First-principles data

Formula & Space group & Case & Functional & Calculated band gap [eV] \\
\hline
CaBa$_{5}$ & - & (10-10) surface slab, film thickness ca. 13 Å, Miller–Bravais indices {11-20} in the hexagonal parent, Sr substitution at the outermost Ba positions & HSE06 & 0.00 \\
MoTiZrO$_{6}$ & P1 & - & PBEsol+DMFT & 0.00 \\
Ga$_{4}$Mn$_{2}$Y & I4/mmm & (1 0 1) face, thickness t = 8.0 Å & PBEsol & 0.00 \\
Ga$_{2}$Rh$_{4}$Mg$_{5}$ & P-1 & (0 0 1) face, thickness t = 14.9 Å & r2SCAN & 0.00 \\
TiHf$_{2}$Zr$_{3}$GeSi$_{2}$ & Amm2 & - & PBEsol & 0.00 \\
AlGeO3 & P-31m & (10-10) surface, 12.6 Å film & HSE06 & 4.66 \\
Nb5Ru & P4/mmm & (110) surface, 9.1 Å film & HSE06 & 0.00 \\
NbW$_{2}$TiO$_{8}$ & Cmmm & (0 1 0) face, thickness t = 10.3 Å & HSE06 & 0.00 \\
AsSe2 & C2/m & - & HSE12s & 1.14 \\
Sr$_{2}$TeSeV$_{4}$O$_{16}$ & C2/m & - & r²SCAN+rVV10 & 1.52 \\
PtGdP & P-6m2 & (11-20) face, thickness t = 6.2 Å & PBEsol & 0.00 \\
AlZn$_{2}$Cu$_{5}$ & I4/mmm & (1 0 0) face, thickness t = 9.3 Å & HSE06 & 0.00 \\
Nb$_{2}$CuSb$_{3}$ & P-4m2 & - & HSE06 & 0.00 \\
Mg2Hg4Se5S & P1 & - & HSE06 & 0.95 \\
HgZn4Te5 & Imm2 & (100) surface, 8.7 Å film & HSE06 & 2.28 \\
LaTl5S4 & C2/m & (100) surface, 16.6 Å film & r2SCAN & 1.39 \\